| formula | symmetry | theory | bulk modulus B_0 [GPa] |
|---|---|---|---|
| KZr2SbSe6 | P-31m | r²SCAN | 22 |
| triclinic PaTa2B3O12 | P-1 | r²SCAN | 263 |
| monoclinic TiTaVO6 | Pc | r²SCAN+U | 217 |
| hexagonal PaOs2 | P6_3/mmc | r²SCAN | 260 |